ordered CdSe0.5Te0.5 (Pmn2_1) (applied [001]–[100] shear of +2.25%) was studied in r²SCAN, where its calculated band gap equals 0.82 eV.